First-principles data

According to r2SCAN meta-GGA, LaEr<sub>3</sub>S<sub>6</sub> (space group No. 11) has a hole eff. mass (4° from [10−1]) of 0.33 m₀, an effective hole mass parallel to b of 1.2 m₀ and a hole eff. mass (5° from [101]) of 1.7 m₀.
At the r2SCAN meta-GGA level, Sr<sub>2</sub>Cu(BO<sub>3</sub>)<sub>2</sub> (space group No. 14) shows an effective hole mass parallel to b of 2.5 m₀, an effective mass of holes at 21° to the bc-plane normal of 2.8 m₀ and a hole effective mass at 21° from the c axis of 5.9 m₀.
At the r2SCAN meta-GGA level, YNpGe<sub>2</sub>O<sub>8</sub> (space group No. 119) shows a hole effective mass in the ab plane of 6.3 m₀ and an effective mass of holes in the c direction of 45 m₀.
According to r2SCAN+U, CaVP2O7 (space group P21/c) has a hole effective mass at 10° from the c* axis of 43 m₀.
At the r2SCAN+rVV10 level, Pb<sub>3</sub>Pa<sub>2</sub>Se<sub>8</sub> (space group No. 12) shows an effective mass of holes at 5° to the bc-plane normal of 0.42 m₀, an effective hole mass parallel to b of 1.7 m₀ and a hole effective mass at 5° from the c axis of 3.6 m₀.
According to r2SCAN meta-GGA, NaCe<sub>2</sub>N<sub>3</sub> (space group No. 71) has a hole mass along the a-axis of 0.98 m₀, an effective mass of holes in the c direction of 1.4 m₀ and an effective hole mass parallel to b of 7.4 m₀.
At the r2SCAN meta-GGA level, Fe3Se4S2 (space group Pm) shows a hole eff. mass (18° from [10−1]) of 0.58 m₀, an effective hole mass parallel to b of 1.2 m₀ and a hole eff. mass (4° from [101]) of 1.5 m₀.
At the r2SCAN meta-GGA level, RbPm2F7 (space group Cmmm) shows a hole mass along the a-axis of 2.1 m₀ and an effective hole mass parallel to b of 5.9 m₀.
According to r2SCAN meta-GGA, RbH<sub>5</sub>P<sub>2</sub>O<sub>8</sub> (space group No. 15) has an effective mass of holes at 17° to the bc-plane normal of 18 m₀ and a hole effective mass at 17° from the c axis of 22 m₀.
According to r2SCAN+rVV10, Cs<sub>3</sub>RbAg<sub>2</sub>Sb<sub>2</sub> (space group No. 6) has a hole eff. mass (16° from [10−1]) of 1.9 m₀, a hole eff. mass (11° from [101]) of 2.7 m₀ and an effective hole mass parallel to b of 4.3 m₀.
According to r2SCAN+rVV10, RbCu<sub>2</sub>ZrCl<sub>8</sub> (space group No. 2) has a hole effective mass at 2° from the c axis of 11 m₀ and an effective mass of holes at 6° to the bc-plane normal of 27 m₀.
At the r2SCAN meta-GGA level, RbCaScF<sub>6</sub> (space group No. 74) shows a hole mass along the a-axis of 3.2 m₀.